Simulation summary

1. LiSiB (P63mc): derived from diffusion Monte Carlo on cohesion (with LDA's fixed nodes) and from the RPA on formation and cohesion (on r2SCAN's orbitals) RPA underestimate of E<sub>coh</sub> 0.21 eV per atom
2. SrAl<sub>2</sub>Sb<sub>2</sub>O<sub>7</sub> (R-3): derived from diffusion Monte Carlo on cohesion (with LDA's fixed nodes) and from the RPA on formation and cohesion (on r2SCAN's orbitals) RPA underestimate of E<sub>coh</sub> 0.21 eV per atom
3. Ba<sub>3</sub>SiO<sub>5</sub> (I4/mcm): derived from diffusion Monte Carlo on cohesion (with LDA's fixed nodes) and from the RPA on formation and cohesion (on r2SCAN's orbitals) RPA underestimate of E<sub>coh</sub> 0.21 eV per atom
4. BaSrAl4O8 (Imm2): derived from diffusion Monte Carlo on cohesion (with LDA's fixed nodes) and from the RPA on formation and cohesion (on r2SCAN's orbitals) RPA underestimate of E<sub>coh</sub> 0.26 eV per atom